## Zn4SSe3(11-20) (space group P3m1, #156), 5.9 Å film
r2SCAN meta-GGA results
surface energy: 0.42 J m⁻²

## thallium nickelate(100) (space group Pnma, #62), 5.3 Å film
PET-OMat-S (machine-learned potential) results
surface energy: 0.82 J m⁻²

## C14 TiZn2(10-10) (space group P63/mmc, #194), 4.3 Å film
GGA-PBEsol results
surface energy: 1.76 J m⁻²

## LaCoSb2 (space group P4/nmm), (100) surface, 10.9 Å film
r2SCAN meta-GGA results
surface energy: 0.94 J m⁻²

## Mg4RhCu (space group I422), (100) surface, 12.6 Å film
r2SCAN meta-GGA results
surface energy: 1.38 J m⁻²

## AgAuS2 (space group C2/m), (010) surface, 7.2 Å film
r2SCAN+SOC results
remark: doubtful: it includes the strain energy of another functional's geometry
surface energy: 1.07 J m⁻²

## MnRhNiAl(110) (space group F-43m, #216), 8.3 Å film
GGA-PBEsol results
surface energy: 2.03 J m⁻²

## K2BeO2 (space group P21/c), (010) surface, 8.6 Å film
r2SCAN meta-GGA results
surface energy: 0.47 J m⁻²

## TiRh5(100) (space group Cmmm, #65), 5.7 Å film
GGA-PBEsol results
surface energy: 2.87 J m⁻²

## Zr2BN (space group Cmcm), (001) surface, 12.7 Å film
HSE06 hybrid DFT results
remark: doubtful: it includes the strain energy of another functional's geometry
surface energy: 2.67 J m⁻²

## Zr4NbN4(100) (space group I4/m, #87), 10.6 Å film
r2SCAN meta-GGA results
surface energy: 2.16 J m⁻²

## Zr2TiGa2(100) (space group P4/mbm, #127), 10.5 Å film
r2SCAN+D3(BJ)-ATM results
surface energy: 2.39 J m⁻²

## Al2GeO5(001) (space group Cmcm, #63), 9.4 Å film
GGA-PBEsol results
surface energy: 1.40 J m⁻²

## ScNi2P2(100) (space group I4/mmm, #139), 3.7 Å film
PET-OMat-S (machine-learned potential) results
surface energy: 1.45 J m⁻²

## Sc2RuAl3(10-10) (space group P63/mmc, #194), 13.7 Å film
r2SCAN+SOC results
remark: doubtful: it includes the strain energy of another functional's geometry
surface energy: 1.50 J m⁻²

## Mg2Pd2In3(110) (space group C2/m, #12), 7.8 Å film
DFT-LDA results
remark: doubtful: it includes the strain energy of another functional's geometry
surface energy: 0.89 J m⁻²

## SrPtPdO6(11-20) (space group P312, #149), 7.8 Å film
r2SCAN+rVV10 results
surface energy: 1.54 J m⁻²

## BeGeSb2(110) (space group I-42d, #122), 6.2 Å film
MS-B86bl results
remark: doubtful: it includes the strain energy of another functional's geometry
surface energy: 0.71 J m⁻²

## Hf4CoAg(110) (space group P4/mmm, #123), 8.9 Å film
HSE06 hybrid DFT results
remark: doubtful: it includes the strain energy of another functional's geometry
surface energy: 2.04 J m⁻²

## Hf10Ga6N(10-11) (space group P-31m, #162), 8.7 Å film
MACE-MPA-0 (machine-learned potential) results
surface energy: 1.80 J m⁻²

## K2HgTe2 (space group C2/m), (010) surface, 14.1 Å film
SG4 results
remark: doubtful: it includes the strain energy of another functional's geometry
surface energy: 0.10 J m⁻²

## AuCu2Sn3 (space group R-3), (11-20) surface, 10.9 Å film
PET-OMat-S (machine-learned potential) results
surface energy: 0.64 J m⁻²

## BaCa3Pd(10-10) (space group P63/mmc, #194), 7.0 Å film
optB88-vdW results
remark: doubtful: it includes the strain energy of another functional's geometry
surface energy: 0.43 J m⁻²

## SrCo2Sb2(100) (space group I4/mmm, #139), 8.6 Å film
PET-OMat-S (machine-learned potential) results
surface energy: 0.69 J m⁻²